First-principles data

When NbO2 (C2/m) (+2.4% biaxial strain in the (100) plane, other dimensions held) is calculated with WC, the density of states within about 0.4 eV of the Fermi level is 0.327 states/eV per atom.
When W2NbTaS8 (P1) (-2% biaxial strain in the (100) plane) is calculated with GFN1-xTB (tight binding) (remark: doubtful: the average over energy may be far from the value at the Fermi level itself, and can even change the other way), the density of states within about 0.4 eV of the Fermi level is 0.578 states/eV per atom.
When ZrW2N3 (P3m1) (on the lattice of W2MoN3) is calculated with PBE, the density of states within about 0.4 eV of the Fermi level is 0.477 states/eV per atom.
When Fe2CdSr3O6 (C2/m) (+1.6% biaxial strain in the (100) plane, other dimensions held) is calculated with PW91 (remark: doubtful), the density of states within about 0.4 eV of the Fermi level is 0.273 states/eV per atom and the spin polarisation near the Fermi level is -53.79 %.
When wurtzite MnO (P63mc) (no spin) is calculated with LAK, the density of states within about 0.4 eV of the Fermi level is 0.634 states/eV per atom.
When Ni2Ta3Si (Fd-3m) (at 5 GPa) is calculated with PBE (remark: doubtful: the average over energy may be far from the value at the Fermi level itself, and can even change the other way), the density of states within about 0.4 eV of the Fermi level is 0.830 states/eV per atom.
We ran PBE on Ni4CoSi10 (Immm) and found that its density of states within about 0.4 eV of the Fermi level is 0.238 states/eV per atom.
When CuAu-I-type MnPt is calculated with r2SCAN, the density of states within about 0.4 eV of the Fermi level is 0.335 states/eV per atom and the largest spin moment on one atom is 4.027 μB. Experimentally, it has an ordered moment of 4.3 μB (tetragonal, for Mn, 290 K).
We ran PBE on Ti6CN5 (C2/m) (-1.5% biaxial strain in the (001) plane) and found that its density of states within about 0.4 eV of the Fermi level is 0.376 states/eV per atom, its energy relative to the unstrained cell is 8.602 meV/atom and its mean in-plane stress, positive in tension is -9.521 GPa.
When Pd2TeSeS2 (P21) (at 8 GPa) is calculated with LDA, the density of states within about 0.4 eV of the Fermi level is 0.549 states/eV per atom.
When MoTiN2 (C2/m) (-0.8% biaxial strain in the (100) plane) is calculated with PBEsol, the density of states within about 0.4 eV of the Fermi level is 0.360 states/eV per atom, the energy relative to the unstrained cell is 2.692 meV/atom and the mean in-plane stress, positive in tension is -5.610 GPa.
When In3ScFe2S8 (R-3m) (-0.75% biaxial strain in the (0001) plane) is calculated with PW91, the density of states within about 0.4 eV of the Fermi level is 0.378 states/eV per atom, the spin polarisation near the Fermi level is -97.09 % and the largest spin moment on one atom is 3.158 μB.